Simulation summary

Q: What does DFT-r2SCAN give for NiAl (CsCl prototype), Σ3 (111)[1-10] symmetric tilt grain boundary, Co on Ni site (area per solute atom of 0.57 nm²) (remark: not checked against measurements)?
A: The E<sub>seg</sub>,min (from a substitutional site in bulk NiAl, negative if bound) is -0.06 eV.